First-principles data

Crystal & Case & Method & Remark & Reaction energy per F atom for HF(g) → F* + ½ H$_2$(g), negative if exothermic [eV] \\
\hline
a layer of atomic F on the ferromagnetic Ni(111) surface & 10.5 F atoms/nm² & rev-vdW-DF2 & this method missed its lab check on pure metals & -0.12 \\